First-principles data

HfO2 [Pca21], Mg on Hf's site, net spin 1 μB at charge -1 and 0 μB at charge -2 by DFT-HSE06 (remark: one charge is never the lowest (negative U); such energies were too low in their lab check) -> E$_{em}$ for electron capture at q = -1 (vertical, if radiative) 3.54 eV, vertical photoionization energy for hole emission from charge state -1 2.55 eV
IGZO [P2/m, monoclinic], (V$_\text{In}$ + Sn$_\text{Ga}$) complex, cation-ordered structure, In site coordinated by 6 O, average distance 2.19 Å, total magnetic moment 2 μB for q = 0 and 1 μB for q = -1 by DD-r2SCAN (remark: one charge is never the lowest (negative U); the same atoms are lower as another defect; such values missed their lab check) -> E$_{em}$ for electron capture at q = 0 (vertical, if radiative) 1.08 eV, vertical defect-to-conduction-band transition energy, initial charge -1 3.55 eV, vertical transition energy for radiative hole capture, initial charge state -1 0.54 eV, vertical photoionization energy for hole emission from charge state 0 3.00 eV
zinc-blende gallium(III) phosphide, Hf$_\text{Ga}$, spin magnetic moments of 1 and 2 μB in charge states 0 and -1, respectively by DFT-r2SCAN (remark: such energies were too low in their lab check) -> E$_{em}$ for electron capture at q = 0 (vertical, if radiative) 0.05 eV, vertical defect-to-conduction-band transition energy, initial charge -1 0.18 eV, vertical transition energy for radiative hole capture, initial charge state -1 1.67 eV, vertical photoionization energy for hole emission from charge state 0 1.79 eV
cubic gallium(III) arsenide, Zr$_\text{Ga}$, spin magnetic moments of 0 and 1 μB in charge states +1 and 0, respectively by DD-r2SCAN (remark: such values missed their lab check) -> E$_{em}$ for electron capture at q = +1 (vertical, if radiative) 0.22 eV, vertical defect-to-conduction-band transition energy, initial charge 0 0.39 eV, vertical transition energy for radiative hole capture, initial charge state 0 0.96 eV, vertical photoionization energy for hole emission from charge state +1 1.13 eV
bixbyite In2O3 [Ia-3], Ti on In's site next to a vacancy of In, on the In site with 6 O neighbours at a mean 2.18 Å and the In site with 6 O neighbours at a mean 2.19 Å, net spin 1 μB at charge +1 and 0 μB at charge 0 by DFT-HSE06 (remark: one charge is never the lowest (negative U); the host also self-traps holes; such energies were too low in their lab check) -> vertical transition energy for radiative hole capture, initial charge state 0 0.44 eV
rutile stannic oxide, Ga$_\text{Sn}$, spin magnetic moments of 1 and 0 μB in charge states 0 and -1, respectively by DFT-HSE06 (remark: such energies were too low in their lab check) -> E$_{em}$ for electron capture at q = 0 (vertical, if radiative) 0.90 eV, vertical photoionization energy for hole emission from charge state 0 1.96 eV
β-gallia, (V$_\text{O}$ + Zr$_\text{Ga}$) complex, 6 O around the Ga site (mean 2.00 Å) and 3 Ga around the O site (mean 1.87 Å), M = 1 μ_B for charge +2, 0 μ_B for charge +1, charge +2 in its metastable form by DFT-HSE06 (remark: one charge is never the lowest (negative U); the pair isn't bound at some charges; such energies were too low in their lab check) -> E$_{em}$ for electron capture at q = +2 (vertical, if radiative) 1.22 eV, vertical defect-to-conduction-band transition energy, initial charge +1 3.96 eV
MgO [Fm-3m], Co on Mg's site, net spin 3 μB at charge 0 and 2 μB at charge -1 by DD-r2SCAN (remark: such values missed their lab check) -> E$_{em}$ for electron capture at q = 0 (vertical, if radiative) 0.85 eV, vertical defect-to-conduction-band transition energy, initial charge -1 3.41 eV, vertical transition energy for radiative hole capture, initial charge state -1 5.22 eV, vertical photoionization energy for hole emission from charge state 0 7.77 eV
rutile TiO2 [P42/mnm], Tc on Ti's site, net spin 1 μB at charge +2 and 2 μB at charge +1 by DFT-r2SCAN (remark: depends on the cell's size; the host also self-traps holes; such energies were too low in their lab check) -> vertical transition energy for radiative hole capture, initial charge state +1 0.21 eV, vertical photoionization energy for hole emission from charge state +2 1.66 eV
alpha-Al2O3 [R-3c], C on Al's site next to a vacancy of O, net spin 0 μB at charge +1 and 1 μB at charge 0, in a metastable form at charge 0 by DD-r2SCAN (remark: one charge is never the lowest (negative U); such values missed their lab check) -> E$_{em}$ for electron capture at q = +1 (vertical, if radiative) 2.72 eV, vertical defect-to-conduction-band transition energy, initial charge 0 6.19 eV, vertical transition energy for radiative hole capture, initial charge state 0 3.96 eV, vertical photoionization energy for hole emission from charge state +1 7.43 eV
boron nitride [F$\bar{4}$3m, cubic], Ni$_\text{B}$, spin magnetic moments of 2 and 1 μB in charge states -1 and -2, respectively by DFT-r2SCAN (remark: such energies were too low in their lab check) -> E$_{em}$ for electron capture at q = -1 (vertical, if radiative) 0.14 eV, vertical defect-to-conduction-band transition energy, initial charge -2 1.00 eV, vertical transition energy for radiative hole capture, initial charge state -2 4.00 eV, vertical photoionization energy for hole emission from charge state -1 4.85 eV
β-Si3N4 [P63/m], Hf on Si's site next to a vacancy of N, on the N site with 3 Si neighbours at a mean 1.74 Å, net spin 0 μB at charge -1 and 1 μB at charge -2, in a metastable form at charge -1 by DFT-r2SCAN (remark: such energies were too low in their lab check) -> E$_{em}$ for electron capture at q = -1 (vertical, if radiative) 0.43 eV, vertical defect-to-conduction-band transition energy, initial charge -2 1.74 eV, vertical transition energy for radiative hole capture, initial charge state -2 3.25 eV, vertical photoionization energy for hole emission from charge state -1 4.55 eV
4H-silicon carbide, C-site vacancy paired with vanadium at the Si position, on h-site C and h-site Si, spin moment 1 μB for charge +2 and 2 μB for charge +1, metastable state at charge +2 by HISS (remark: such values missed their lab check) -> E$_{em}$ for electron capture at q = +2 (vertical, if radiative) 3.05 eV, vertical photoionization energy for hole emission from charge state +2 0.63 eV
wurtzite aluminum nitride [P6$_3$mc, hexagonal], C$_\text{Al}$, net magnetization 1 μB (q = -2), 0 μB (q = -3), metastable geometry for q = -2 by HISS (remark: one charge is never the lowest (negative U); such values missed their lab check) -> E$_{em}$ for electron capture at q = -2 (vertical, if radiative) 0.32 eV, vertical defect-to-conduction-band transition energy, initial charge -3 2.58 eV, vertical transition energy for radiative hole capture, initial charge state -3 4.04 eV, vertical photoionization energy for hole emission from charge state -2 6.30 eV
c-silicon, (Fe$_\text{i}$ + Ge$_\text{Si}$) complex, spin magnetic moments of 3 and 2 μB in charge states +1 and 0, respectively by DFT-r2SCAN (remark: the pair isn't bound at some charges; such energies were too low in their lab check) -> E$_{em}$ for electron capture at q = +1 (vertical, if radiative) 0.52 eV, vertical defect-to-conduction-band transition energy, initial charge 0 0.68 eV, vertical transition energy for radiative hole capture, initial charge state 0 0.09 eV, vertical photoionization energy for hole emission from charge state +1 0.25 eV
cubic Sc2O3 [Ia-3], vacancy of O, net spin 1 μB at charge +1 and 0 μB at charge 0 by DFT-HSE06 (remark: such energies were too low in their lab check) -> E$_{em}$ for electron capture at q = +1 (vertical, if radiative) 0.64 eV, vertical defect-to-conduction-band transition energy, initial charge 0 2.38 eV, vertical transition energy for radiative hole capture, initial charge state 0 3.33 eV, vertical photoionization energy for hole emission from charge state +1 5.07 eV
cubic yttrium(III) oxide [Ia$\bar{3}$, cubic], Zn$_\text{Y}$, Y site surrounded by 6 O atoms averaging 2.28 Å away, m$_{tot}$(q = +1) = 2 μB, m$_{tot}$(q = 0) = 1 μB by DD-r2SCAN (remark: the same atoms are lower as another defect; such values missed their lab check) -> E$_{em}$ for electron capture at q = +1 (vertical, if radiative) 3.89 eV, vertical defect-to-conduction-band transition energy, initial charge 0 6.43 eV
HfZrO4 [Pc], F on O's site, on the O site with 1 Hf + 2 Zr neighbours at a mean 2.11 Å, net spin 1 μB at charge 0 and 0 μB at charge -1 by HISS (remark: the host also self-traps holes; such values missed their lab check) -> vertical transition energy for radiative hole capture, initial charge state -1 4.75 eV
baddeleyite (zirconium oxide), N$_\text{i}$, spin magnetic moments of 0 and 1 μB in charge states +3 and +2, respectively by DD-r2SCAN (remark: such values missed their lab check) -> E$_{em}$ for electron capture at q = +3 (vertical, if radiative) 3.21 eV, vertical defect-to-conduction-band transition energy, initial charge +2 5.93 eV
B4 zinc(II) oxide, (V$_\text{Zn}$ + Cu$_\text{Zn}$) complex, net magnetization 2 μB (q = -1), 1 μB (q = -2), metastable geometry for q = -1 by DD-r2SCAN (remark: such values missed their lab check) -> E$_{em}$ for electron capture at q = -1 (vertical, if radiative) 1.00 eV, vertical defect-to-conduction-band transition energy, initial charge -2 2.50 eV, vertical transition energy for radiative hole capture, initial charge state -2 0.85 eV, vertical photoionization energy for hole emission from charge state -1 2.35 eV
C [Fd-3m], interstitial N, net spin 1 μB at charge 0 and 0 μB at charge -1 by DFT-HSE06 (remark: such energies were too low in their lab check) -> E$_{em}$ for electron capture at q = 0 (vertical, if radiative) 1.22 eV, vertical defect-to-conduction-band transition energy, initial charge -1 1.33 eV, vertical transition energy for radiative hole capture, initial charge state -1 3.96 eV, vertical photoionization energy for hole emission from charge state 0 4.08 eV
wurtzite gallium(III) nitride, (V$_\text{N}$ + Mn$_\text{Ga}$) complex, spin magnetic moments of 4 and 3 μB in charge states +3 and +2, respectively by DFT-r2SCAN (remark: the spin is unsure; one charge would lose its carrier to a band; such energies were too low in their lab check) -> E$_{em}$ for electron capture at q = +3 (vertical, if radiative) 1.89 eV, vertical photoionization energy for hole emission from charge state +3 0.48 eV
HfSiO4 [I41/amd], Mn on Hf's site, net spin 3 μB at charge 0 and 4 μB at charge -1 by DFT-r2SCAN (remark: such energies were too low in their lab check) -> E$_{em}$ for electron capture at q = 0 (vertical, if radiative) 3.62 eV, vertical photoionization energy for hole emission from charge state 0 2.37 eV
zinc-blende CdTe [F-43m], Re on Cd's site, net spin 1 μB at charge +2 and 0 μB at charge +1 by DD-r2SCAN (remark: such values missed their lab check) -> E$_{em}$ for electron capture at q = +2 (vertical, if radiative) 1.18 eV, vertical defect-to-conduction-band transition energy, initial charge +1 1.54 eV, vertical transition energy for radiative hole capture, initial charge state +1 0.26 eV, vertical photoionization energy for hole emission from charge state +2 0.62 eV
rhombohedral lanthanum aluminum oxide [R$\bar{3}$c, rhombohedral], V$_\text{La}$, spin magnetic moments of 3 and 2 μB in charge states 0 and -1, respectively by DFT-HSE06 (remark: the spin is unsure; such energies were too low in their lab check) -> E$_{em}$ for electron capture at q = 0 (vertical, if radiative) 3.74 eV, vertical photoionization energy for hole emission from charge state 0 1.72 eV
diamond-cubic Ge [Fd-3m], P on Ge's site next to P on Ge's site, net spin 1 μB at charge +1 and 0 μB at charge 0 by DD-r2SCAN (remark: the pair isn't bound at some charges; such values missed their lab check) -> E$_{em}$ for electron capture at q = +1 (vertical, if radiative) 0.22 eV, vertical defect-to-conduction-band transition energy, initial charge 0 0.52 eV, vertical transition energy for radiative hole capture, initial charge state 0 0.18 eV, vertical photoionization energy for hole emission from charge state +1 0.48 eV
quartz (silicon dioxide) [P3$_2$21, trigonal], (Zr$_\text{Si}$ + Al$_\text{Si}$) complex, net magnetization 2 μB (q = +1), 1 μB (q = 0), metastable geometry for q = 0 by DFT-HSE06 (remark: it has rearranged away from the named sites; the same atoms are lower as another defect; such energies were too low in their lab check) -> E$_{em}$ for electron capture at q = +1 (vertical, if radiative) 4.71 eV, vertical photoionization energy for hole emission from charge state +1 3.11 eV
tetragonal SrTiO3 [I4/mcm], Re on Ti's site, net spin 2 μB at charge +1 and 3 μB at charge 0 by HISS (remark: depends on the cell's size; may include a distortion of the host itself; such values missed their lab check) -> E$_{em}$ for electron capture at q = +1 (vertical, if radiative) 0.20 eV, vertical defect-to-conduction-band transition energy, initial charge 0 2.27 eV, vertical transition energy for radiative hole capture, initial charge state 0 1.78 eV, vertical photoionization energy for hole emission from charge state +1 3.86 eV
zinc-blende indium(III) phosphide [F$\bar{4}$3m, cubic], In$_\text{i}$, spin magnetic moments of 1 and 0 μB in charge states +2 and +1, respectively by DD-r2SCAN (remark: such values missed their lab check) -> E$_{em}$ for electron capture at q = +2 (vertical, if radiative) 0.42 eV, vertical defect-to-conduction-band transition energy, initial charge +1 0.79 eV, vertical transition energy for radiative hole capture, initial charge state +1 0.69 eV, vertical photoionization energy for hole emission from charge state +2 1.06 eV